Simulation summary

O6TiV2 (Pbcn) by r²SCAN+U => volume 10 Å³ per atom
GeSc4Se3 (I4/mmm) by DFT-r2SCAN => net moment 0.0 μB per atom
In2PbSe2Te2 (Cccm) by r²SCAN+rVV10 => net moment 0.0 μB per atom
strontium orthostannate (Sr2SnO4) (P42/ncm) by DFT-r2SCAN => net moment 0.0 μB per atom